DFT results

TiPdSi2 (Pmc21), (010) surface, 4.8 Å film
functional: optB88-vdW
remark: doubtful: it includes the strain energy of another functional's geometry
specific surface energy: 1.44 J/m²

CaCuO2 (P4/mmm), Bi substituting for Cu, 1 in 8
functional: DFT-r2SCAN
energy of substitution: 1.16 eV

anti-CdI2-type dititanium oxide(10-10), film thickness 5.2 Å
functional: DFT-PBE
D(E) averaged from about 0.2 eV below to about 0.2 eV above E_F: 1.688 states/eV per atom

In3GaAs4 (R3m), Hg substituting for In (site 3 of 3), 1 in 12
functional: DFT-PBEsol
remark: doubtful: a missing or small moment may come from starting with too little spin, or none
total magnetic moment per cell: 0.000 μ_B
maximum local spin moment: 0.000 μ_B

W2GeSi3 (Cmmm), (010) surface, 11.9 Å film
functional: DFT (LDA)
remark: doubtful: it includes the strain energy of another functional's geometry
specific surface energy: 2.55 J/m²

InN₃Zr₂ (Immm)
functional: MACE-MPA-0 (machine-learned potential)
transverse wave speed c_T in a polycrystalline solid: 3.192 km s⁻¹
Debye temperature from elastic constants: 458.9 K

Bi₄SeTe₂ (R-3m), neutral V_Se, 28 atoms per supercell, pure elements as reference
functional: DFT-r2SCAN
remark: doubtful: it includes the strain energy of another functional's geometry
ΔE_f: 2.09 eV

α-O₄Sr₂V(001) (I4/mmm), film thickness 12.6 Å
functional: DFT-PBEsol
specific surface energy: 0.68 J/m²

CdTe₅Zn₄ (R3m)
functional: bond-order (force field)
lowest zone-centre optic mode frequency (negative when imaginary): 32.39 1/cm

AsB₂Sb (P-4m2)
functional: PET-OMAD-S (machine-learned potential)
Voigt–Reuss–Hill shear modulus: 83.11 GPa
VRH-averaged elastic modulus E: 200.8 GPa
mixing energy relative to BSb and BAs in the F-43m structure: 53.53 meV atom⁻¹
isotropic Poisson ratio (VRH): 0.208
longitudinal wave velocity of the polycrystalline aggregate: 6.236 km s⁻¹
transverse wave speed c_T in a polycrystalline solid: 3.788 km s⁻¹

As₂P₄Zn₃ (P-43m)
functional: DFT-PBEsol
remark: doubtful: it includes the strain energy of another functional's geometry
E_form: 0.19 eV atom⁻¹

TaNbGa6 (P4/mmm)
functional: DFT-r2SCAN
a-axis lattice constant: 3.789 Å
c-axis lattice parameter: 8.692 Å

HfSSe (P3m1), 2D sheet, 1-layer slab
functional: DFT-r2SCAN
remark: doubtful
VBM depth below vacuum: 6.01 eV

HfTi2VO8 (P-1)
functional: SevenNet-l3i5 (machine-learned potential)
B_0: 216 GPa

O₉Pb₃Ti₂Zr (Pm)
functional: DFT-HSE06
calculated widest gap in the density of states around E_F: 3.307 eV
calculated electronic gap between occupied and empty levels: 3.307 eV

magnesium diselenite (Pbcn), neutral V_O (site 2 of 3), 32 atoms per supercell, pure elements as reference
functional: DFT-PBE
remark: doubtful: it includes the strain energy of another functional's geometry
ΔE_f: 1.97 eV

GePt₂SiTi₂ (P-4m2), neutral V_Ti (site 1 of 2), (001) biaxial strain ε = -0.75%, 48-atom cell, relative to the pure elements
functional: DFT-r2SCAN
remark: doubtful: it includes the strain energy of another functional's geometry
ΔE_f: 4.71 eV

fluorite-type cobalt disilicide(110), film thickness 7.5 Å
functional: DFT-PBEsol
D(E) averaged from about 0.2 eV below to about 0.2 eV above E_F: 0.628 states/eV per atom

Sr2Ca2SiGe (Pmn21), (100) surface, 7.4 Å film
functional: DFT-PBE
electron affinity (EA): 2.92 eV

CrTe₃Zn₂(010) (Imm2), film thickness 6.6 Å
functional: DFT-PBE
D(E) averaged from about 0.2 eV below to about 0.2 eV above E_F: 0.650 states/eV per atom
near-E_F spin polarization: 100 %
maximum local spin moment: 3.580 μ_B

calcite-type InBO3 (R-3c), N substituting for O, 16.7% N
functional: SCAN
total magnetic moment per cell: 1 μ_B
maximum local spin moment: 0.616 μ_B

Cu₆GeSn (Pmm2)
functional: AM05
atomic volume: 13.0 Å³ per atom

wurtzite zinc sulphide(10-10) (P6₃mc), film thickness 13.1 Å
functional: HSE06@PBE
calculated VBM–CBM gap: 3.48 eV
experimental value: bulk ZnS (2H, P63mc): band gap 3.91 eV (2 K, gap at Gamma)

AsO₄P (Pnma), 2D sheet, 1-layer slab
functional: HSE06@PBE
VBM depth below vacuum: 10.07 eV

zinc-blende GeSi(110), 11.9 Å film with H-terminated surfaces
functional: DFT-PBE
calculated smallest valence-to-conduction band gap at the same k-point: 1.022 eV

InMgNa₄Pb₂ (P-6m2)
functional: r2SCAN+SOC
D(E) averaged from about 0.4 eV below to about 0.4 eV above E_F: 0.324 states/eV per atom

MoSe₈W₃ (Pmm2), neutral V_Se (site 1 of 4), 24-atom supercell
functional: HSE06@PBE
calculated widest gap in the density of states around E_F: 1.079 eV
calculated electronic gap between occupied and empty levels: 1.079 eV

Al₃N₄Sc (Pm-3m)
functional: DFT (LDA)
atomic volume: 9.0 Å³ per atom

scandium aluminate(11-20) (R3c), film thickness 10.2 Å
functional: DFT-PBE
electron affinity (EA): 2.80 eV

Hf3C2N (I4/mmm), (001) surface, 6.9 Å film
functional: WC
remark: doubtful: it includes the strain energy of another functional's geometry
specific surface energy: 2.05 J/m²

Ge₃Pt₈Si₅ (Pm), neutral V_Pt (site 1 of 6), 32-atom supercell
functional: DFT-r2SCAN
D(E) averaged from about 0.4 eV below to about 0.4 eV above E_F: 0.257 states/eV per atom

RuCuAl2 (P4/mmm)
functional: DFT (LDA)
electronic DOS g(E_F): 0.308 states/eV per atom
⟨v_F⟩: 6.541 10⁵ m/s